Calculated properties

| Compound | Symmetry | System | Theory | Remark | Result |
|---|---|---|---|---|---|
| inward hydrogen diffusion at Mo<sub>3</sub>Si(110) (Si-terminated) | - | 1.5 H atoms/nm², from the lowest-energy site within 2.15 Å below the surface to the lowest-energy site at a depth of 2.15–4.3 Å | r2SCAN+rVV10 on rescaled rev-vdW-DF2 geometries | not checked against measurements; not the effective barrier, as the route passes a lower minimum that would trap the atom | saddle-point energy relative to the initial site, ZPE not included 0.64 eV |
| V_O with added N near the a-La<sub>2</sub>O<sub>3</sub>/a-HfO<sub>2</sub> interface | - | depth in a-HfO<sub>2</sub> = 0.5 Å, relative to interface 1 | HSE06 | one site in one model | net magnetic moment (spin only) in charge state +4 1 μB; d<sub>min</sub> of the N atom (bond to O, q = +4) 1.309 angstrom; IAO charge on the nitrogen atom (q = +4) 0.12 e; maximum on-site spin moment from Hirshfeld partitioning, on N, charge state +4 0.51 μB |
| zincblende gallium monoarsenide | F-43m | Si-vacancy pair (SiGa–VGa), charge 0, spin 1, about C1 symmetry, nucleus: Ga with 4 As at 2.45 to 2.47 Å, 2.45 Å from the atom with the most spin | r2SCAN on HSE06 geometries | the ground state is unsure | site spin magnetisation (Voronoi-cell integration) 0.012 electrons |
| amorphous gallium zinc oxide with an atomic Ga:Zn ratio of 1:1 | - | Ga atom (bonded to 4 O; 3.31 Å from the defect) at an O vacancy (charge +2; the missing O was bonded to 2 Ga and 1 Zn; nearest metals Zn at 1.5 Å, Ga at 2.1 Å, Ga at 2.9 Å, Zn at 3.1 Å and Ga at 3.3 Å) | HSE06 on r2SCAN geometries | such values missed their lab check; a learned potential made the glass; includes a lasting rearrangement of the glass; the sign means little, as η is near 1 | ⁷¹Ga quadrupole coupling constant (C_Q) 12.8 MHz |